DFT results

Pb substituting for Al at the Σ9 (221)[11̄0] symmetric tilt grain boundary in fcc Al, one Pb atom per 0.48 nm² of GB area, tension normal to the GB at 0 K, lateral lattice parameters fixed, 80-site bicrystal, minimum width 5.6 Å, GB spacing 14 Å
functional: GGA-PBEsol
remark: not checked against measurements; a rearranged structure's, as it gave way in part first, so it may depend much on the loading steps; usually a few % past an instability
theoretical tensile strength from the maximum of the normal stress–strain curve: 9.0 GPa

Ru (space group No. 194), periodically ordered alloy containing 1 Ni_Ru per 16 Ru lattice sites, cell formula Ru₁₅Ni, SG P6̄m2, charge 0, tensile axis [0001], other σij = 0
functional: r²SCAN
remark: not checked against measurements; run without spin, though a magnetic state lies lower at the highest stress; earlier instabilities weren't tested; the pure host has one before its peak
tensile σ_ideal (first true-stress peak): 37.3 GPa
engineering tensile strain at peak stress: 10 %
ideal tensile strength change (σ_alloy − σ_host)/σ_host: -17.9 %

SiC (space group No. 186), wurtzite-type, stretched along [101̄0] with transverse and shear stresses relaxed to zero
functional: GGA-PBEsol
remark: the same calculation in r2SCAN missed its lab check
tensile σ_ideal (first true-stress peak): 54.6 GPa

interstitial B at the Σ5 (210)[001] symmetric tilt grain boundary in CsCl-type NiAl, one B atom per 0.37 nm² of boundary, pulled along its normal at 0 K with the lateral lattice held, 88-site bicrystal 5.7 Å across at its narrowest with boundaries 14 Å apart
functional: r²SCAN
remark: not checked against measurements; usually a few % past an instability
theoretical tensile strength from the maximum of the normal stress–strain curve: 19.0 GPa

gallium antimonide (GaSb) (space group No. 216), tensile axis ∥ [211], all other σij = 0
functional: r²SCAN
remark: this method missed its lab check
tensile σ_ideal (first true-stress peak): 9.99 GPa
normalised ideal strength σid/E: 0.113

zinc telluride (ZnTe) (space group No. 216), tensile axis ∥ [111], all other σij = 0
functional: r²SCAN
remark: this method missed its lab check
tensile σ_ideal (first true-stress peak): 7.71 GPa
normalised ideal strength σid/E: 0.093

Pt-Al compound PtAl₂ (space group No. 225), CaF2-type, under uniaxial tensile stress along [211]
functional: RPBE
remark: the same calculation in r2SCAN missed its lab check; in r2SCAN an instability sets in before the peak
tensile σ_ideal (first true-stress peak): 6.68 GPa